Computed values

Compound, Space group, Theory, E_form [eV atom⁻¹], lab value
Rb2MnCl5, Cmc21, r²SCAN+U, -1.80, -
barium chromate(V), C2, r²SCAN+U, -2.69, -
Co2Al3V5O20, Cmcm, r²SCANh, -2.52, -
ZrMn4ZnGa2, I41/amd, DFT-r2SCAN, -0.19, -
Lu2Ni2Al, Immm, DFT-r2SCAN, -0.58, -
KTl2O2F3, R-3m, r²SCAN+rVV10, -1.70, -
MgFeSn4, I422, DFT-PBEsol, 0.04, -
Ti3Cl2, P-3m1, rev-vdW-DF2, -1.00, -
Sr3LaMn2O8, Amm2, r²SCAN+U, -2.91, -
LaYB4, P6/mmm, DFT-r2SCAN, -0.45, -
Rb3YF6, I4/m, DFT-r2SCAN, -3.55, -
olivine-type Mn2SiSe4, -, DFT-r2SCAN, -0.76, -
calcium superoxide, C2/m, DFT-r2SCAN, -1.18, -
lithium orthogermanate, C2, r²SCAN+rVV10, -2.13, -
olivine-type Mg2SiS4, Pnma, DFT-r2SCAN, -1.33, -
Fe3O2Br5, C2, r²SCAN+U+rVV10, -0.84, -
GdMnO3, Pnma, r²SCAN+U+rVV10, -3.00, -
Lu2CO, R-3m, DFT-r2SCAN, -1.99, -
WO2Cl2, Pnma, r²SCAN+rVV10, -1.81, WO2Cl2 (phase not stated): formation enthalpy = -186.5 kcal/mol (298 K)
Mg3NF3, Pm-3m, DFT-HSE06, -2.66, -
potassium hexafluorotantalate, P-31c, DFT-r2SCAN, -3.50, -
Mg4(CN2)N2, P2/m, DFT-r2SCAN, -0.66, -
Ti(TeO3)2, P21, DFT-r2SCAN, -1.81, -
Zn2NCl, R-3m, DFT-r2SCAN, -0.38, -